Simulation summary

As4 Mg1 (space group P41212), substitutional tin on the arsenic site (Sn_{As}), 8b (0.07, 0.68, 0.8) by hybrid DFT (HSE06) → (−1/0) defect level above the top of the valence band 0.33 eV, (−1/0) defect level below the bottom of the conduction band 1.14 eV
cubic scandium oxide, nitrogen–silicon complex (N_{O}–Si_{Sc}) by hybrid DFT (HSE06) → (+1/+2) defect level above the top of the valence band 1.96 eV, (+1/+2) defect level below the bottom of the conduction band 3.73 eV, (0/+1) defect level above the top of the valence band 2.12 eV, (0/+1) defect level below the bottom of the conduction band 3.57 eV, (−2/0) defect level above the top of the valence band 5.22 eV, (−2/0) defect level below the bottom of the conduction band 0.48 eV
In2MoO4(TeO3)2 (space group P21/c), Pr on In's site, site 4e at 0.03 0.21 0.19 by r2SCAN+rVV10 with HSE06 band edges (remark: 4f levels left out) → (0/+2) defect level above the top of the valence band 1.34 eV, (0/+2) defect level below the bottom of the conduction band 2.58 eV
K2LiGaF6 (space group Fm-3m), O on F's site by r2SCAN with HSE06 band edges → (0/+1) defect level above the top of the valence band 1.70 eV, (0/+1) defect level below the bottom of the conduction band 7.32 eV, (−1/0) defect level above the top of the valence band 4.59 eV, (−1/0) defect level below the bottom of the conduction band 4.43 eV
AsP5 (space group Cm), P vacancy, site 2a at 0.04 0 0.49 by hybrid DFT (HSE06) → (−1/0) defect level above the top of the valence band 0.05 eV, (−1/0) defect level below the bottom of the conduction band 0.72 eV
Ba2InGaO5 (space group Imma), In on Ga's site by r2SCAN with HSE06 band edges → (0/+1) defect level above the top of the valence band 0.04 eV, (0/+1) defect level below the bottom of the conduction band 2.87 eV
Cu2CdSnSe2S2 (space group C2), F on Se's site by hybrid DFT (HSE06) → (0/+1) defect level above the top of the valence band 0.86 eV, (0/+1) defect level below the bottom of the conduction band 0.00 eV
SrAg2SiS4 (space group I222), Sr vacancy by r2SCAN with HSE06 band edges → (−1/0) defect level above the top of the valence band 0.04 eV, (−1/0) defect level below the bottom of the conduction band 1.67 eV, (−2/−1) defect level above the top of the valence band 0.16 eV, (−2/−1) defect level below the bottom of the conduction band 1.55 eV
tetragonal yttrium oxyfluoride, substitutional magnesium on the yttrium site (Mg_{Y}) by hybrid DFT (HSE06) (remark: further charges may be stable) → (−1/0) defect level above the top of the valence band 0.84 eV, (−1/0) defect level below the bottom of the conduction band 5.80 eV
α-alumina (space group R-3c), calcium–vacancy complex (Ca_{Al}–V_{Al}) by DFT (r2SCAN) (remark: Ca_Al–v_Al(+3) can rearrange into a lower defect; the host may rearrange around Ca_Al–v_Al(+3); Ca_Al–v_Al(+2) can rearrange into a lower defect; the host may rearrange around Ca_Al–v_Al(+2); Ca_Al–v_Al can rearrange into a lower defect) → (+2/+3) defect level above the top of the valence band -0.46 eV
As1 Be1 P1 Si1 (space group I212121), antisite beryllium on the silicon sublattice (Be_{Si}) by r2SCAN with HSE06 band edges (remark: further charges may be stable) → (−2/−1) defect level above the top of the valence band 0.64 eV, (−2/−1) defect level below the bottom of the conduction band 0.89 eV
Zn2TeSe (space group I-42d), Al on Zn's site by r2SCAN+rVV10 with HSE06 band edges → (0/+1) defect level above the top of the valence band 2.27 eV, (0/+1) defect level below the bottom of the conduction band 0.02 eV
KSi2P3 (space group C2/c), Dy on K's site, site 8f at 0.17 0.44 0.43 by hybrid DFT (HSE06) (remark: further charges may be stable; 4f levels left out) → (+1/+2) defect level above the top of the valence band 1.48 eV, (+1/+2) defect level below the bottom of the conduction band 0.21 eV
Ba1 Pt2 S3 (space group P41212), substitutional yttrium on the barium site (Y_{Ba}) by hybrid DFT (HSE06) → (0/+1) defect level above the top of the valence band 2.02 eV, (0/+1) defect level below the bottom of the conduction band 0.05 eV
MgTeO4 (space group P2/c), O vacancy, site 4g at 0.24 0.12 0.59 by r2SCAN with HSE06 band edges (remark: further charges may be stable) → (+1/+2) defect level above the top of the valence band 1.01 eV, (+1/+2) defect level below the bottom of the conduction band 2.60 eV, (0/+1) defect level above the top of the valence band 1.40 eV, (0/+1) defect level below the bottom of the conduction band 2.21 eV
α-magnesium pyrovanadate, substitutional lithium on the magnesium site (Li_{Mg}), on the 4e position, fractional coordinates 0.31, 0.11, 0.18 by r2SCAN with HSE06 band edges → (−1/0) defect level above the top of the valence band 1.16 eV, (−1/0) defect level below the bottom of the conduction band 3.63 eV
potassium metaphosphate (KPO3) (space group P21/c), substitutional carbon on the oxygen site (C_{O}), on the 4e position, fractional coordinates 0.16, 0.04, 0.14 by hybrid DFT (HSE06) → (0/+2) defect level above the top of the valence band 2.31 eV, (0/+2) defect level below the bottom of the conduction band 4.73 eV, (−1/0) defect level above the top of the valence band 3.17 eV, (−1/0) defect level below the bottom of the conduction band 3.87 eV, (−2/−1) defect level above the top of the valence band 5.63 eV, (−2/−1) defect level below the bottom of the conduction band 1.41 eV
B1 K1 Na2 O3 (space group Pmmn), substitutional silicon on the boron site (Si_{B}) by r2SCAN with HSE06 band edges → (0/+1) defect level above the top of the valence band 2.34 eV, (0/+1) defect level below the bottom of the conduction band 2.33 eV, (−1/0) defect level above the top of the valence band 3.94 eV, (−1/0) defect level below the bottom of the conduction band 0.74 eV
K2 O12 P4 Sr1 (space group I-4), oxygen vacancy (V_{O}), at (x, y, z) = (0.19, 0.75, 0.34), Wyckoff 8g by r2SCAN with HSE06 band edges (remark: further charges may be stable) → (0/+2) defect level above the top of the valence band 2.50 eV, (0/+2) defect level below the bottom of the conduction band 5.15 eV
monoclinic HfO2 (space group P21/c), Sn on Hf's site next to Ta on Hf's site by DFT (r2SCAN) (remark: some electrons of Sn_Hf–Ta_Hf(-2) may be the host's own; some electrons of Sn_Hf–Ta_Hf(-3) may be the host's own) → (−3/−2) defect level above the top of the valence band 4.72 eV
rhombohedral lanthanum oxyfluoride, fluorine self-interstitial (F_{i}) by r2SCAN with HSE06 band edges → (−1/+1) defect level above the top of the valence band 1.30 eV, (−1/+1) defect level below the bottom of the conduction band 4.55 eV
B-tantalum pentoxide, substitutional platinum on the tantalum site (Pt_{Ta}) by DD-RSH-CAM (remark: further charges may be stable) → (−2/−1) defect level above the top of the valence band 4.01 eV, (−2/−1) defect level below the bottom of the conduction band 1.70 eV, (−3/−2) defect level above the top of the valence band 4.43 eV, (−3/−2) defect level below the bottom of the conduction band 1.28 eV
pyrite platinum diphosphide, substitutional silicon on the phosphorus site (Si_{P}) by hybrid DFT (HSE06) → (−1/0) defect level above the top of the valence band 0.00 eV, (−1/0) defect level below the bottom of the conduction band 1.68 eV
Ga4 Hg1 P4 Se1 (space group R3m), antisite gallium on the mercury sublattice (Ga_{Hg}) by hybrid DFT (HSE06) → (0/+1) defect level above the top of the valence band 1.63 eV, (0/+1) defect level below the bottom of the conduction band 0.00 eV